Simulation summary

[RPBE at r²SCAN's lattice] diamond cubic Si in Fd-3m, Sn on Si's site next to interstitial N, charge 0, Cs symmetry: ⟨d(N–Si)⟩ (defect N, 3 neighbors, 64-site cell, 1 k-point) = 1.755 Å
[PBEsol at r²SCAN's lattice] 4H-SiC, substitutional N impurity at the C site adjacent to a missing C atom, polytype 4H, total charge Q = 0, local symmetry Cs: ⟨d(N–Si)⟩ over 3 Si neighbors of the defect N = 1.812 Å